| Crystal | Space group | Method | Remark | Excess enthalpy over a mechanical mixture of Pm Ga7AlP3As5 and Pm Ga7AlSb3As5 [meV/atom] |
|---|---|---|---|---|
| Ga7AlSbP2As5 | Pm | DFT (PBE) | doubtful: it includes the strain energy of another functional's geometry | 10.53 |